Simulation summary

HISS predicts that Zn_Hf near the a-HfO₂/a-InGaZnO₄ interface (interface 2, depth 2.6 Å into a-HfO₂, 6 oxygen neighbors) (remark: one site in one model; shallow levels aren't counted; includes a wider rearrangement of the stack) has a most stable defect charge state with the Fermi energy at the amorphous InGaZnO₄ valence-band edge of 2 e and an equilibrium defect charge in the n-type limit, EF = EC of amorphous InGaZnO₄ of -2 e.